HISS run on Sc3Co2RhPt6 in C2/m (remark: doubtful) finished: ΔH_mix relative to ScRhPt₂ (P4/mmm) and ScCoPt₂ (P4/mmm) = -34.96 meV atom⁻¹